GFN1-xTB (tight binding) run on orthorhombic Al3PAs2 (No. 44) finished: volume = 22 Å³/atom
DFT-PBE run on rhombohedral ordered Sc0.5In0.5N (No. 166) finished: hole mass (harmonic mean over directions) = 0.410 m_e
GFN1-xTB (tight binding) run on trigonal LiMo3Se6 (No. 164) (remark: doubtful: it relaxed to a cell whose proportions differ from the given one's by over 8%) finished: density of states within about 0.2 eV of the Fermi level = 0.698 states/eV per atom, shear modulus (Hill average) = 24.39 GPa, Young's modulus (Hill average) = 63.31 GPa, elastic constant C11 = 86.83 GPa, elastic constant C12 = 23.87 GPa, elastic constant C13 = 37.59 GPa
DFT-PBE run on Au3In2 (P-3m1), +0.5% uniaxial strain along [11-20] finished: mean transverse strain = -0.241 %
DFT-PBE run on monoclinic FeNiSi2 (No. 4), biaxially strained by -4.5% in the (001) plane, cell otherwise fixed finished: calculated band gap = 0.0 eV
PET-OMAD-S (machine-learned potential) run on orthorhombic VTa2NbC4 (No. 25), -2.25% strain along [100], no Poisson relaxation finished: energy relative to the unstrained cell = 8.440 meV/atom, uniaxial stress, positive in tension = -11.80 GPa
DFT-PBE run on orthorhombic RbSmFeS3 (No. 63) finished: volume = 27 Å³/atom
TPSS run on orthorhombic Pb2HfTiO6 (No. 25) finished: calculated smallest direct gap = 2.437 eV